DFT results

[PBEsol] Mn3Ge in I4/mmm, -0.5% biaxial strain in the (100) plane (remark: not the ground state): lowest optical-branch frequency at the BZ center (negative for an imaginary mode) = 219.2 cm-1
[PET-OMat-S (machine-learned potential)] Na2MoF5 in P4/mmm, No. 123 (remark: not the ground state): lowest optical-branch frequency at the BZ center (negative for an imaginary mode) = -126.1 cm-1
[HSE06] BaZnIn3 in I-4m2, No. 119: lowest optical-branch frequency at the BZ center (negative for an imaginary mode) = 33.03 cm-1
[HSE06] SrTi2Ir3 in P4/mmm, No. 123, constrained to the LaTi2Ir3 lattice: lowest optical-branch frequency at the BZ center (negative for an imaginary mode) = 65.52 cm-1